Calculated properties

## zinc-blende BP [F-43m], As on P's site, neutral, 1e20 defects/cm³
r²SCAN + T-matrix and Boltzmann transport results
remark: this method missed its lab check
lattice thermal conductivity κL at 300 K in the mass-only approximation for defect scattering: 205 W/m-K
phonon thermal conductivity at 300 K with defect-induced force-constant changes but no mass difference: 458 W/m-K

## amorphous In-Zn mixed oxide with a molar In-to-Zn ratio of 1:3, O atom (bonded to 2 In and 2 Zn; 2.89 Å from the defect) at an O vacancy (charge 0; the missing O was bonded to 1 In and 3 Zn; nearest metals Zn at 1.7 Å, Zn at 1.8 Å, In at 2.0 Å, Zn at 2.4 Å and In at 3.3 Å)
DFT (r2SCAN) results
remark: not checked against measurements; a learned potential made the glass; with the core hole its sign may differ
O 1s binding energy shift without final-state effects, relative to the O average in the defect-free film: 0.44 eV
initial-state ΔBE(O 1s) vs. the same atom without the defect: 0.07 eV

## gas-phase reaction Ir(hfac)(CO)2 → Ir(CF3)(CO)2 + CF3C(O)CHCO, hfac: hexafluoroacetylacetonate
r²SCAN-D4//PBE0-D3(BJ) results
remark: not checked against measurements
ΔH_rxn at 298 K: 282.4 kJ/mol

## pristine C54 TiSi2(001), surface Ti atom (bonded to 8 Si, and to N of the adsorbate; 0.1 Å below the adsorbate-free surface's top heavy atom) beside reacted N2O (split into N2 (on Ti) and O (on Si and Ti)), coverage 0.64 per nm²
r²SCAN ΔSCF on r²SCAN+rVV10 geometries results
remark: its lab check passed, but had no case like this; the thin slab distorts; the surface is metastable, as it has a lower form; other products may be lower
Ti 2p3/2 core-level shift with respect to the substrate line: 0.25 eV
initial-state Ti 2p3/2 chemical shift referenced to the substrate signal: 0.54 eV
relaxation contribution to the Ti 2p3/2 chemical shift with respect to the substrate peak: -0.29 eV

## *SiH2 → *SiH + *H on the Ni/Si-terminated NiSi(111) facet
rev-vdW-DF2 results
remark: the saddle has no imaginary mode on a rigid slab; the surface itself rearranges
transition-state Si–H bond length for the bond being broken: 1.81 Å
transition-state net Bader charge of the adsorbate: -0.29 e
zero-point vibrational energy correction to the forward reaction barrier: -0.04 eV

## amorphous multicomponent oxide with In, Ga and Zn cations in a mole ratio of 4:2:3, In atom (with a share of the trapped electrons; neighbours O at 2.08, 2.13 and 2.17 Å; nearest metal In at 2.84 Å; 1.72 Å from the defect) at an O vacancy (charge 0; the missing O was bonded to 2 In and 2 Zn; nearest metals In at 1.7 Å, In at 2.2 Å, Zn at 2.2 Å, Zn at 2.6 Å and In at 3.4 Å)
LAK on r²SCAN geometries results
remark: such values missed their lab check, which had only other elements; a learned potential made the glass
¹¹⁵In NMR quadrupolar coupling parameter C_Q: -223 MHz
quadrupolar asymmetry parameter ηQ: 0.49

## InGaZnO4 in the amorphous phase, In atom (bonded to 5 O at 2.04 to 2.41 Å), defect-free, quenched sample 2
DFT (r2SCAN) results
remark: such values missed their lab check, which had only other elements; a learned potential made the glass; the sign means little, as η is near 1
¹¹⁵In NMR quadrupolar coupling parameter C_Q: -202 MHz
quadrupolar asymmetry parameter ηQ: 0.97

## amorphous AlF3, reaction Al* + F* + SiCl4(g) → AlCl* + SiFCl3(g) at a top Al atom (originally bonded to 5 F), 1.39 nm² cell
ωB97M-V//r²SCAN+rVV10 results
remark: not checked against measurements; one site of one small amorphous model
ΔE_uptake of the ligand: -0.23 eV